DFT results

A Si vacancy in SiTi (Pnma) was studied in PBEsol + dilute-defect thermodynamics with r2SCAN vibrations (remark: the same calculation in r2SCAN missed its lab check on diffusion in compounds), where its log10 of the equilibrium defect site fraction (per lattice site) at 400 °C, on-stoichiometry equals -16.9, its log10 of the equilibrium defect concentration per lattice site at 400 °C with 0.2 at.% excess Si equals -26.9 and its log10 of the equilibrium defect concentration per lattice site at 400 °C with 0.2 at.% excess Ti equals -6.6. Al on Mo's site in Al5Mo (R-3c) was studied in r2SCAN + dilute-defect thermodynamics with r2SCAN vibrations (remark: not checked against measurements), where its log10 of the equilibrium defect site fraction (per lattice site) at 400 °C, on-stoichiometry equals -7.3, its log10 of the equilibrium defect concentration per lattice site at 400 °C with 0.2 at.% excess Al equals -2.7 and its log10 of the equilibrium defect concentration per lattice site at 400 °C with 0.2 at.% excess Mo equals -20.6. Ti on Si's site paired with interstitial Si in TiSi2 (Cmcm) (lowest such form found) was studied in r2SCAN + dilute-defect thermodynamics with r2SCAN vibrations (remark: not checked against measurements), where its log10 of the equilibrium defect site fraction (per lattice site) at 400 °C, on-stoichiometry equals -39.3, its log10 of the equilibrium defect concentration per lattice site at 400 °C with 0.2 at.% excess Si equals -43.6 and its log10 of the equilibrium defect concentration per lattice site at 400 °C with 0.2 at.% excess Ti equals -30.9. Within RPBE + dilute-defect thermodynamics with r2SCAN vibrations, Ca on the Al site in Al₄Ca (I4/mmm) (site of multiplicity 4 and symmetry -4m2) (remark: not checked against measurements) is found to have a log10 of the equilibrium defect site fraction (per lattice site) at 400 °C, on-stoichiometry of -16.3, a log10 of the equilibrium defect concentration per lattice site at 400 °C with 0.2 at.% excess Al of -19.2 and a log10 of the equilibrium defect concentration per lattice site at 400 °C with 0.2 at.% excess Ca of -3.1.